With PBEsol on r²SCAN+rVV10 geometries, we obtain for a free-standing (-111) film of 6 cation layers cut from monoclinic (P21/c) Hf0.5Zr0.5O2 (Hf and Zr in alternate planes, bare, doped with 1 Mg for Hf and 1 O vacancy per 44 Å² cell, dopants in the second cation layer) (remark: the same calculation in r2SCAN+rVV10 missed its lab check; includes a move of the O vacancy to the surface) an E<sub>seg</sub> relative to the middle of the film (negative means favorable) of -0.661 eV per Mg.